Simulation summary

At the DD-RSH-CAM level, orthorhombic HgMgO4Zn2 [Pmm2] shows a computed minimum direct band gap of 2.318 eV. At the HSE06 hybrid DFT level, NbPdGe [I4/mmm] shows a cell volume per atom of 15.8 Å³ per atom.